r²SCAN predicts that a random alloy of GaAs0.927N0.073 [F-43m] has a volume of 21.7 Å³ per atom. r²SCAN predicts that a dilute Al solute in Nb3B3C [Cmcm] (remark: it replaces Nb; with a chemical potential of -1.38 eV for the replaced atom) has a heat of solution from its element of 0.94 eV. HSE06 gives a Se monovacancy (V_Se) in ZnCdSe2 [R3m] (3a (0, 0, 0.62)) a transition level above valence band (+2/0) of 0.66 eV and a transition level below conduction band (+2/0) of 1.07 eV. r2SCAN+U predicts that the (100) surface of orthorhombic YFeO3 [Pnma] (ending in 2 O over Y) has a moment within spheres of topmost atoms (Fe) of 3.77 μB. DD-RSH-CAM predicts that W on Ta's site in Ba5Ta4O15 [P-3m1] (site 2c at 0 0 0.31) (remark: further charges may be stable) has a transition level above valence band (+1/0) of 4.55 eV and a transition level below conduction band (+1/0) of 1.08 eV. HSE06 gives interstitial H in Cs3Pr2PmS6 [C2/m] (remark: 4f levels left out) a transition level above valence band (+1/-1) of 2.14 eV and a transition level below conduction band (+1/-1) of 0.87 eV. r2SCAN+rVV10 with HSE06 band edges gives interstitial K in K4ZnAs2 [R-3m] (in the growth that favours it most) a formation energy with Fermi level at valence band top (charge +1) of -1.25 eV and a formation energy with Fermi level at valence band top (charge 0) of 0.12 eV. r²SCAN gives a monoclinic Ni3Se4(001) slab (Se-terminated, with Ni beneath) a moment within spheres of topmost atoms (Ni) of 0.10 μB.